r²SCANh run on rhombohedral MgCN₂ (R-3m) finished: net magnetic moment μ = 0.00 Bohr magnetons per atom
r²SCAN run on trigonal BaCu₂H (P3m1) finished: net magnetic moment μ = 0.00 Bohr magnetons per atom
r²SCAN run on monoclinic Li₂Pd₃O₇ (C2/m) finished: net magnetic moment μ = 0.00 Bohr magnetons per atom
r²SCAN+U run on cubic CoO (Pm-3n) finished: net magnetic moment μ = 0.00 Bohr magnetons per atom
r²SCAN+U run on rhombohedral ScCrVO₇ (R3) finished: net magnetic moment μ = 0.00 Bohr magnetons per atom
GGA-PBE run on triclinic La₂Ir₈B₇ (P1) finished: net magnetic moment μ = 0.00 Bohr magnetons per atom
r²SCAN run on rhombohedral RbK₂Cu₃P₂ (R-3m) finished: net magnetic moment μ = 0.00 Bohr magnetons per atom
r²SCAN+D3 run on lizardite (Mg₃Si₂O₅(OH)₄) (P31m) finished: net magnetic moment μ = 0.00 Bohr magnetons per atom